kesterite Ag₂ZnSnTe₄ was studied in an optimally tuned hybrid (PBE-based), where its tuned share of exact exchange at short range equals 31.1 % and its spread of the Wannier function that it's tuned on equals 3.18 Å².
HfNF (space group P2₁/c) was studied in an optimally tuned hybrid (PBE-based), where its tuned share of exact exchange at short range equals 20.0 % and its spread of the Wannier function that it's tuned on equals 1.80 Å².
Within an optimally tuned hybrid (PBE-based), Mg₂CdTe₃ (space group Cc) is found to have a tuned share of exact exchange at short range of 40.2 % and a spread of the Wannier function that it's tuned on of 2.82 Å².
AgI (space group P6₃mc) was studied in an optimally tuned hybrid (PBE-based), where its tuned share of exact exchange at short range equals 39.8 % and its spread of the Wannier function that it's tuned on equals 2.49 Å².
Within an optimally tuned hybrid (PBE-based), wittichenite (BiCu₃S₃) is found to have a tuned share of exact exchange at short range of 25.0 % and a spread of the Wannier function that it's tuned on of 0.85 Å².
Sr₇HfN₆ (space group Pbcn) was studied in an optimally tuned hybrid (PBE-based), where its tuned share of exact exchange at short range equals 14.3 % and its spread of the Wannier function that it's tuned on equals 2.55 Å².
Within an optimally tuned hybrid (PBE-based), RaAl(BO₃)F₂ (space group P-62c) is found to have a tuned share of exact exchange at short range of 36.7 % and a spread of the Wannier function that it's tuned on of 1.13 Å².
Within an optimally tuned hybrid (PBE-based), CsCuZrSe3 (space group Cmcm) is found to have a tuned share of exact exchange at short range of 31.6 % and a spread of the Wannier function that it's tuned on of 2.78 Å².
Within an optimally tuned hybrid (PBE-based), SrSn₃S₄ (space group Pm) is found to have a tuned share of exact exchange at short range of 32.5 % and a spread of the Wannier function that it's tuned on of 2.20 Å².
ZnSc₂O₄ (space group Fd-3m) was studied in an optimally tuned hybrid (PBE-based), where its tuned share of exact exchange at short range equals 26.9 % and its spread of the Wannier function that it's tuned on equals 1.09 Å².
Ga₂TeS₂ (space group I4₁md) was studied in an optimally tuned hybrid (PBE-based), where its tuned share of exact exchange at short range equals 34.7 % and its spread of the Wannier function that it's tuned on equals 3.03 Å².
AgMgGaSe3 (space group Cc) was studied in an optimally tuned hybrid (PBE-based), where its tuned share of exact exchange at short range equals 34.7 % and its spread of the Wannier function that it's tuned on equals 2.39 Å².